* GeHfO3 (space group R3m), aluminum incorporated on the germanium sublattice, 1 out of 7: r²SCAN net spin moment of the cell 1 μB, largest spin moment on one atom 0.145 μB
* HfZrCoSi2(010) slab (space group C2/m), 3.8 Å slab: BEEF-vdW work function 4.46 eV
* V5RhPt4 (space group P4/mmm): PET-OMat-S (machine-learned potential) shear modulus (Hill average) 122.8 GPa, Young's modulus (Hill average) 312.2 GPa, elastic constant C11 470.8 GPa, elastic constant C12 58.32 GPa, elastic constant C13 157.4 GPa, elastic constant C33 359.5 GPa
* Zn7S5Te2 (space group P1), Sb substituting for S (site 3 of 5), 1 in 10: r²SCAN lattice constant a 3.943 Å, lattice constant b 8.981 Å, lattice constant c 9.815 Å, mean distance from the doped site to its 4 nearest neighbours 2.542 Å, change in volume per atom 2.614 %
* Ga2AlB2P5 (space group Cm), (010) surface, 7.1 Å film: DFT-LDA ionization energy 5.60 eV
* SrLa2Rh9 (space group R-3m): r²SCAN lattice constant a 5.341 Å, lattice constant c 26.40 Å
* V2HfTa2C5 (space group R3m), silicon incorporated on the carbon sublattice (next to 3 Hf and 3 Ta), 1 out of 20: PET-MAD-S 1.6 (machine-learned potential) substitution energy 3.94 eV
* YPt2Al (space group R-3m): SevenNet-l3i5 (machine-learned potential) elastic constant C44 37.38 GPa, Poisson's ratio (Hill average) 0.371, longitudinal speed of sound in a polycrystal 3.799 km/s, transverse speed of sound in a polycrystal 1.722 km/s, elastic Debye temperature 215.3 K
* CuI2Br (space group P21/m): GGA-PBEsol transverse speed of sound in a polycrystal 1.344 km/s, elastic Debye temperature 141.7 K
* D022 NbAl3 (space group I4/mmm), scandium incorporated on the aluminum sublattice (site 2 of 2), 1 out of 27: GGA-PBEsol substitution energy 1.12 eV
* Ta3WMn2, (101)-oriented film, ~12 Å thick ({310} of the parent cubic lattice): GGA-PBEsol net moment 0.25 μB/atom
* AlGaGe2O7 (space group Cc): PBEsol0 (remark: doubtful: it includes the strain energy of another functional's geometry) energy of mixing from Al2Ge2O7 and Ga2Ge2O7 in the C2/c structure 1.045 meV/atom
* La2IrPd (space group P4/mmm), (110) surface, 7.6 Å film: HSEsol work function 3.04 eV
* Np4As3P (space group Im-3m): OFR2 computed band gap 0.00 eV
* Cd4SnGeO8 (space group F-43m): r²SCAN lattice constant a 9.042 Å
* Sn2Ge6Se3STe4 (space group Pm): evGW0@r2SCAN (remark: doubtful: the k-points may have missed a band edge, or a crossing of bands) computed band gap 0.33 eV
* CdZn3S3Te (space group P3m1), neutral missing zinc atom (site 3 of 6), 48-atom host supercell: HSE12s (remark: doubtful) computed widest gap near the Fermi level 0.906 eV, net spin moment of the cell 0.326 μB, largest spin moment on one atom 0.047 μB
* La4LuScO9 (space group Cm), Cl substituting for O (site 1 of 9), 1 in 18: GGA-PBEsol (remark: doubtful: the result may have an error that comes from the set-up or the analysis) largest spin moment on one atom 0.092 μB
* Pd2Se3(010) slab (space group Pbcn), 6.5 Å slab: r²SCAN work function 5.56 eV
* B8 BaO(10-10) slab, 6.5 Å slab: GGA-PBEsol ionization energy 2.03 eV; vs experiment: BaO (Fm-3m): ionisation energy 5 eV (photoemission threshold)
* Sr2AgO2Br (space group R-3m): WC volume 22.8 Å³/atom
* ZrCuAl(11-20) slab (space group P-6m2), 4.2 Å slab: r2SCAN+SOC surface energy 1.90 J/m2
* MgTl2Cl4 (space group C2/m): SCAN mean electron mass 0.98 m_e
* Li2HCl(11-20) slab (space group R-3m), 11.6 Å slab: r2SCAN+D3(BJ) (remark: doubtful: it includes the strain energy of another functional's geometry) surface energy 0.45 J/m2